| Compound | Symmetry | System | Functional | Remark | Result |
|---|---|---|---|---|---|
| AuInSn | P6$_3$mc | neutral V$_{\mathrm{Au}}$ defect, pure-element reservoirs, 24-atom supercell | r2SCAN+SOC | doubtful: it includes the strain energy of another functional's geometry | formation energy 0.65 eV |
| AgBiSn | F$\bar{4}$3m | - | HSE06 | - | density of states within about 0.4 eV of the Fermi level 0.312 states/eV per atom |
| Al$_6$As$_3$PSb$_2$ | Pm | - | r2SCAN | - | lattice constant a 7.115 Å; lattice constant b 4.109 Å; lattice constant c 10.06 Å; β of the conventional cell 90.03 ° |
| WRu2Si | - | (110) film, about 8 Å thick (on the ordered crystal's own axes), with Ni for the outermost Ru | PBEsol | - | work function 4.52 eV |